With optB88-vdW//rev-vdW-DF2, we obtain for the reaction CH3CH2OH* → CH3CH2O* + H* on Ru(0001) precovered with 2.9 PF3 per nm² (1.02 nm² cell) (remark: the same calculation in rev-vdW-DF2 missed its lab check on clean surfaces' barriers) an intrinsic activation energy of the surface step, from the adsorbed reactant of 0.87 eV, an activation barrier for the back reaction starting from separately adsorbed products of 1.42 eV and a change in apparent activation energy relative to the clean surface, both measured from the gas phase of -0.14 eV. Calculations on the bond-breaking step HCOOH* → HCOO* + H* on chlorine-precovered iridium (111), 7.8 Cl nm⁻² (1.03 nm² surface supercell) with RPBE//rev-vdW-DF2 (remark: the search may have missed a lower arrangement of the layer) yield an intrinsic activation energy of the surface step, from the adsorbed reactant of 1.92 eV, an activation barrier for the back reaction starting from separately adsorbed products of 0.83 eV and an apparent activation energy relative to the gas-phase reactant of 1.98 eV. Calculations on CH3CH2OH(ad) → CH2CH2OH(ad) + H(ad) on Cp/Rh(111) (Cp precoverage 1.9 × 10¹⁴ cm⁻²) (1.57 nm² surface supercell) with optB88-vdW//rev-vdW-DF2 (remark: the same calculation in rev-vdW-DF2 missed its lab check on clean surfaces' barriers) yield an intrinsic activation energy of the surface step, from the adsorbed reactant of 0.82 eV and an activation barrier for the back reaction starting from separately adsorbed products of 0.73 eV. Calculations on the loss of one H atom from adsorbed CH3CH2OH to the Mo(110) surface, leaving CH3CHOH* and H*, at a C6H6 precoverage of 1.7 per nm² (1.75 nm² surface supercell) with r2SCAN+rVV10//rev-vdW-DF2 (remark: the same calculation in rev-vdW-DF2 missed its lab check on clean surfaces' barriers) yield an intrinsic activation energy of the surface step, from the adsorbed reactant of 0.64 eV and an activation barrier for the back reaction starting from separately adsorbed products of 1.11 eV.